Simulation summary

PBEsol on HSE06 geometries run on monoclinic ZrO2 (P21/c), Nb on Zr's site next to Sc on Zr's site, charge -1, spin 1/2, about C1 symmetry, nucleus: Zr with 7 O at 2.06 to 2.27 Å, 3.32 Å from the atom with the most spin (remark: hardly checked against measurements for such a metal; the isotropic part is numerically unsure by about 3 MHz; the isotropic part lacks core polarization) finished: ⁹¹Zr isotropic hyperfine coupling constant = -3.66 MHz